Simulation summary

RbK2Tl3I6 (space group #12) / HSE06 hybrid DFT / volume per atom: 46.5 Å³/atom
Ta2NbW9 (space group #71) / r²SCAN+SOC / volume per atom: 16.3 Å³/atom
Ti2ZnO (space group Cmcm) / DFT (PBEsol) / formation energy from the elements: -1.44 eV/atom
Cs2KIrH6 (space group Fm-3m), (110) surface, 12.4 Å film / SCAN / computed bandgap: 2.26 eV